Computed values

Task: estimate the r2SCAN meta-GGA result for an H atom (of a hydroxyl; nearest O at 0.975 and 2.08 Å; its O has Zn at 2.00 Å (which has 5 O), Ga at 2.05 Å (6 O), In at 2.25 Å (6 O)) at interstitial H (charge -1; as a hydroxyl; nearest metals Zn at 2.5 Å, Ga at 2.8 Å, In at 2.9 Å, Zn at 3.0 Å and Ga at 3.1 Å) in InGaZnO4 quenched into the amorphous state at 270 K ps⁻¹ (remark: such values missed their lab check, which had only other elements; a learned potential made the glass; metals trap two of the electrons, and in HSE06 such forms are almost never as stable as charge +1; includes a lasting rearrangement of the glass).
Answer: ²H quadrupole coupling C_Q (eQV_zz/h) 0.267 MHz and quadrupole asymmetry parameter η 0.00

Q: What does ωB97M-V//ωB97X-D3(BJ) give for gas-phase negative ion formation via e⁻ + SiH(OH) → Si(OH) + H⁻ (remark: not checked against measurements)?
A: The thermodynamic threshold (T = 0 K) is 2.41 eV.

Q: What does r²SCAN+rVV10 give for wurtzite GaN co-doped with Ca (8.33% of cation sites) and Si (8.33% of cation sites) (fully relaxed Ga40Ca4Si4N48 supercell, one special quasi-random structure)?
A: The mean Bader charge on Ga atoms is 1.66 e, the mean Bader charge on Ca atoms is 1.44 e, the mean Bader charge on Si atoms is 3.12 e and the mean Bader charge on N atoms is -1.76 e.

Task: estimate the harmonic transition-state theory on optB88-vdW//rev-vdW-DF2 result for scission of surface-bound CCCC into surface-bound CCC and a carbon adatom on the Si termination of NiSi2(111) (remark: the same calculation in rev-vdW-DF2 missed its lab check on barriers; a much lower path may exist).
Answer: log10 of the backward rate constant in site⁻¹ s⁻¹ at 300 °C and unit coverages 3.7

Q: What does HSE06 hybrid DFT give for nitrogen-site carbon paired with silicon-site phosphorus in β-Si3N4 (charge +1, spin 1/2, on the N site with 3 Si at a mean 1.73 Å, about Cs symmetry, nucleus: N with 3 Si at 1.73 to 1.75 Å, 2.82 Å from the atom with the most spin, mean of 2 alike)?
A: The p-orbital spin population in the atom's PAW sphere is 0.050 electrons.

Q: What does r2SCAN meta-GGA give for an O atom (bonded to 2 In and 2 Zn; 2.99 Å from the defect) at an O vacancy holding one H (charge +1; as H on metal; the missing O was bonded to 1 In, 1 Ga and 1 Zn; nearest metals Ga at 1.8 Å, In at 2.0 Å, Zn at 2.8 Å, In at 3.4 Å and Zn at 3.7 Å) in a-InGaZnO (In:Ga:Zn = 5:1:6) (remark: such values missed their lab check; a learned potential made the glass)?
A: The oxygen-17 quadrupolar coupling C_Q is -2.75 MHz and the quadrupole asymmetry parameter η is 0.55.

Task: estimate the scalar-relativistic ωB97M-V result for an isolated system of one neutral silicon atom and one neutral phosphorus atom (head-on approach along the lowest potential curve found, at the stated c.m. energy) (remark: not checked against measurements).
Answer: classical turning point at 1 eV 1.549 Å, classical turning point at 3 eV 1.491 Å, classical turning point at 10 eV 1.357 Å, classical turning point at 30 eV 1.153 Å, classical turning point at 100 eV 0.855 Å and classical turning point at 300 eV 0.615 Å

Q: What does r²SCAN+rVV10 give for polar orthorhombic (Pca21) HfO2 with In on 6.25% of the cation sites and compensating vacancies on 1.56% of the O sites ((001) film at 0% biaxial strain, one quasi-random Hf30In2O63 cell, single domain, axis 1 the long one and 3 along the polarization as counted from fluorite) (remark: not checked against measurements)?
A: The elastic stiffness coefficient c11 (Voigt notation) is 393 GPa, the elastic stiffness coefficient c22 (Voigt notation) is 405 GPa, the elastic stiffness coefficient c33 (Voigt notation) is 406 GPa, the elastic stiffness coefficient c23 (Voigt notation) is 136 GPa, the elastic stiffness coefficient c13 (Voigt notation) is 121 GPa and the elastic stiffness coefficient c12 (Voigt notation) is 156 GPa.

Q: What does r²SCAN on r²SCAN+rVV10 geometries give for a Ga atom (in Cl2Ga; bonded to 2 Cl, and to 2 Ir of the surface) of reacted GaCl3 (split into Cl2Ga (on Ir) and Cl (on Ir)) on clean Ir(111) (areal coverage of 0.98 per square nanometer) (remark: other products may be lower)?
A: The atoms-in-molecules (AIM) charge on Ga in the ground state is 1.13 e, the atoms-in-molecules (AIM) charge on Ga with the core vacancy present and its charge counted is 1.14 e and the screening electrons gained by the adsorbate with the core hole (Bader count, which overstates charge transfer) is 0.94.

Task: estimate the r²SCAN+rVV10 with HSE06 band edges result for carbon at an interstitial site in alpha-GeTe (dopant-favourable growth limit, μ_C − μ_C(elemental) = 0 eV) (remark: a lower state may be missing; not checked against measurements).
Answer: ΔEf(q = -2) with the Fermi energy at the VBM 3.57 eV and formation energy for EF in the middle of the band gap 2.85 eV

Task: estimate the rev-vdW-DF2 result for the band of the torsion of OH bonded to Hf (mixed with the bend of OH bonded to Hf; the higher in wavenumber of 2 such; one mode per cell) at the reacting site after the step O-H* + HfI4 → O-HfI3* + HI on hydroxylated monoclinic HfO2(-111), with 2.3 terminal OH and 2.3 bridging OH per nm² (1.3 nm² cell) (remark: such values missed their lab check in r2SCAN+rVV10; the product may have lower forms).
Answer: harmonic wavenumber 535 cm⁻¹

Task: estimate the transition-state theory on rev-vdW-DF2//r²SCAN+rVV10 result for the reaction O-H* + O-Hf(C5H5)(NMe2)2* → (O)2Hf(C5H5)(NMe2)* + HNMe2 (later ligand exchange; following O-H* + HfCp(NMe2)3 → O-Hf(C5H5)(NMe2)2* + HNMe2; the grafted Hf is bonded to two O of the surface) on hydroxylated m-ZrO2(-111) with 4.5 bridging OH groups per nm² (in-plane supercell area 1.33 nm²) (remark: r2SCAN+rVV10 missed its lab check on barriers).
Answer: log10 of the rate constant in s⁻¹ at 100 °C 8.3, log10 of the rate constant in s⁻¹ at 200 °C 9.1, log10 of the rate constant in s⁻¹ at 300 °C 9.6 and log10 of the rate constant in s⁻¹ at 400 °C 10.0

Q: What does r²SCAN + T-matrix and Boltzmann transport give for a substitutional cobalt dopant in diamond cubic Si in Fd-3m (charge 0, 1 unpaired e⁻, defect conc. 1E20/cm³) (remark: this method missed its lab check; leaves out scattering by the defect's spin or reorientation; rough, as its electronic state depends on the k-points)?
A: The LTC at 300 K with a 20 nm boundary MFP is 12.2 W/m·K, the LTC at 300 K with a 100 nm boundary MFP is 21.6 W/m·K and the LTC at 300 K with a 1000 nm boundary MFP is 28.9 W/m·K.

Q: What does PBE0-D3(BJ)//ωB97X-D3(BJ) give for the gas-phase dissociation ZnMe(GeH3) → ZnMe + GeH3 (remark: not checked against measurements)?
A: The bond dissociation energy (BDE) at 0 K is 2.85 eV.

Q: What does HSE06 hybrid DFT give for an O vacancy near the interface of Hf0.5Zr0.5O2 on SiO2 on Si(001) (2.8 Å into the amorphous Hf0.5Zr0.5O2 from interface 3, the second interface of SiO2 with Hf0.5Zr0.5O2, at a site bonded to 1 Hf + 3 Zr) (remark: one site in one model; a metastable level; the defect moves or rebonds away from this site; a lower structure may be missing; this method missed its lab check; includes rebonding)?
A: The configuration-coordinate difference ΔQ between the +2 and +1 charge states is 14.5 amu^½ Å.

Task: estimate the rev-vdW-DF2//r²SCAN+rVV10 result for the reaction Ru(EtCp)(dmpd) → C14H19Ru* + H* (by C-H scission; Ru(EtCp)(dmpd) = (2,4-dimethylpentadienyl)(ethylcyclopentadienyl)ruthenium) on clean W(110) (in-plane cell area 1.13 nm²) (remark: not checked against measurements).
Answer: ΔE_rxn (separated reactants → adsorbed products) -5.87 eV

Task: estimate the r²SCAN-D4//PBE0-D3(BJ) result for the gas-phase reaction SbMe3 + H2O → SbMe2(OH) + CH4 (remark: not checked against measurements).
Answer: reaction enthalpy at 298 K -50.6 kJ mol⁻¹

Q: What does CCSD(T)//ωB97X-D3(BJ) give for dissociative electron attachment to gas-phase SnHBr2 yielding SnBr2⁻ + H (remark: not checked against measurements)?
A: The thermodynamic threshold (T = 0 K) is -0.66 eV.

Q: What does r²SCAN+rVV10//rev-vdW-DF2 give for N(CH3)3 adsorbed on Al/Rh-terminated RhAl(110) (remark: the same calculation in rev-vdW-DF2 missed its lab check on binding energies)?
A: The adsorption Gibbs free energy ΔG_ads(T, p) at T = 200 °C and p = 10 Pa, harmonic approximation is 0.15 eV, the adsorption Gibbs free energy ΔG_ads(T, p) at T = 300 °C and p = 10 Pa, harmonic approximation is 0.40 eV and the adsorption Gibbs free energy ΔG_ads(T, p) at T = 400 °C and p = 10 Pa, harmonic approximation is 0.65 eV.

Task: estimate the LC-ωPBE-D3(BJ)/SMD//B3LYP-D4 result for Si-O bond breaking by OH⁻(aq) in SiO2 modeled as a Si(OH)F2-OSiH3 cluster (3 additional explicit water molecules, 1 M etchant, associative mechanism) (remark: this method missed its lab check; the change with temperature is unreliable).
Answer: base-10 logarithm of the per-bond Eyring rate in s⁻¹ at 80 °C and an etchant concentration of 1 mol L⁻¹ 3.4

Task: estimate the PBE0-D3(BJ)//ωB97X-D3(BJ) result for dissociative electron attachment to gas-phase TiCl(OH) yielding Ti(OH)⁻ + Cl (remark: not checked against measurements).
Answer: thermodynamic threshold (T = 0 K) 4.47 eV

Task: estimate the ωB97M-V/SMD//B3LYP-D4 result for the aqueous oxidation of the Si-Si bond of SiH3-SiH3 (a cluster model of silicon) by peracetic acid (microsolvated by 3 additional waters, 1 mol/L etchant, concerted oxidation) (remark: this method missed its lab check).
Answer: gas-phase electronic contribution to ΔG‡ at 25 °C 123.4 kJ mol⁻¹, continuum solvation correction ΔΔG_solv to the free-energy barrier at 25 °C -55.9 kJ mol⁻¹, ΔZPE‡ at 25 °C 1.7 kJ mol⁻¹, thermal contribution to the activation enthalpy (excluding zero-point energy) at 25 °C 0.0 kJ mol⁻¹ and −TΔ‡S (25 °C) 47.9 kJ mol⁻¹

Task: estimate the RPBE-D3//r²SCAN+rVV10 result for octafluorocyclobutane adsorbed on bare anatase TiO2(101) (molecularly adsorbed at 0.86 per nm²) (remark: not checked against measurements).
Answer: ΔE_ads (negative means binding) -0.24 eV

Q: What does PBEsol on r²SCAN geometries give for molybdenum-site copper in MoSi2 in I4/mmm (remark: not checked against measurements; may not be converged with the cell's size)?
A: The solution energy of Cu relative to bulk Cu and bulk Mo is 3.20 eV.

Task: estimate the HSE06 hybrid DFT result for Y_Mo point defect in suspended monolayer 2H-MoTe2 (remark: the spin is unsure; such sites, shapes and spins missed their lab check).
Answer: net spin polarization N_↑ − N_↓ in the 0 charge state 3 μB

Q: What does HSE06 on r²SCAN geometries give for a Zn atom (bonded to 4 O at 1.89 to 2.19 Å) in a-In-Zn-O (cation ratio In:Zn = 1:3) (no defects, quench #2) (remark: such values missed their lab check; a learned potential made the glass)?
A: The electric quadrupole interaction constant C_Q(⁶⁷Zn) is 29.0 MHz.

Task: estimate the r2SCAN meta-GGA result for a Zn atom (bonded to 4 O; 2.61 Å from the defect) at an O vacancy holding two H (charge +2; as one H on metal and a hydroxyl; the missing O was bonded to 2 In and 1 Ga; nearest metals Ga at 1.8 Å, In at 2.2 Å, In at 2.4 Å, Ga at 3.4 Å and Zn at 3.5 Å) in a-InGaZnO (In:Ga:Zn = 3:1:2) (remark: such values missed their lab check; a learned potential made the glass).
Answer: electric quadrupole interaction constant C_Q(⁶⁷Zn) 20.4 MHz and quadrupole asymmetry parameter η 0.79

Q: What does RPBE//rev-vdW-DF2 give for the reaction Co(CH3C(O)CHC(CH2)O)(acac)2* → Co(acac)2* + CH3C(O)CHC(CH2)O* on Al/Co-terminated CoAl(110) (acac: acetylacetonate) (remark: close to its periodic image, so may depend on the cell's size; no saddle was found on the path; the top lies below the separated reactants or products)?
A: The forward barrier on the proposed reaction coordinate, measured from the adsorbed reactant is -0.18 eV.

Q: What does DFT (PBEsol) give for a 4-atom Cu cluster on Si0.5Ge0.5(100)-(2×1), with one H on each dimer atom (lowest form found, unreacted with the surface) (remark: the same calculation in r2SCAN+rVV10 missed its lab check; an atom lies within the surface; includes the cost of raising sunken adatoms to the surface; rests on an intact structure that is metastable against reacting with the surface; the flat form isn't level)?
A: The −E_form per atom of the adsorbed cluster, relative to isolated adatoms (positive = stable) is 0.47 eV and the dissociation energy for loss of one atom as an isolated adatom is 0.65 eV.

Task: estimate the HSE06 on r²SCAN geometries result for InGaZnO4 in the R3m structure with 6.25% F occupancy of the O positions (dopant density 3.1×10²¹ cm⁻³) (crystal with Ga and Zn in separate layers, periodic array of neutral dopants, site beside 1 Ga and 3 Zn, at the undoped r2SCAN lattice, site symmetry 3m, no spin-orbit coupling) (remark: this method missed its lab check; another form is close in energy, and other methods may prefer it).
Answer: Fermi energy EF above the valence-band maximum (VBM) 4.921 eV, energy upshift ΔE of the fundamental absorption edge 1.932 eV, optical m* for n-type carriers 0.611 m_e and unscreened plasma energy ħω_p 2.63 eV

Task: estimate the optB88-vdW//r²SCAN+rVV10 result for the reaction Ru(EtCp)2 → C14H17Ru* + H* (by C-H scission, on the surface's metal atoms; Ru(EtCp)2 = bis(ethylcyclopentadienyl)ruthenium) at a full inhibitor layer of acetic acid (bound by AcOH → C2H3O2* + ½ H2; 5.6 per nm²) on bare TiN(100) surface (in-plane cell area 1.78 nm²) (remark: not checked against measurements; from a constrained structure, not a true saddle).
Answer: apparent activation energy relative to the separated reactants 2.50 eV, ETS − EIS, with the adsorbed state as initial state (IS) 3.26 eV and ETS(inhibited) − ETS(uninhibited), each at its best site 2.28 eV

Q: What does r²SCAN+rVV10 give for wurtzite-type Al0.83Sc0.17N containing O at 12.5% of anion sites and charge-balancing cation vacancies at 4.17% of cation sites (fully relaxed Al38Sc8N42O6 supercell, one special quasi-random structure)?
A: The mean Bader charge on Al atoms is 2.50 e, the mean Bader charge on Sc atoms is 1.91 e, the mean Bader charge on N atoms is -2.39 e and the mean Bader charge on O atoms is -1.68 e.